Computed values

LiDyPCl (R3m, no. 160) was studied in r²SCAN+D3(BJ), where its electronic DOS in a window of about ±0.2 eV centered on the Fermi energy equals 0.813 states/eV per atom, its mean Fermi speed equals 0.711 10⁵ m/s, its spin polarization P close to the Fermi level equals -96.27 % and its largest atomic spin magnetic moment equals 4.773 Bohr magnetons.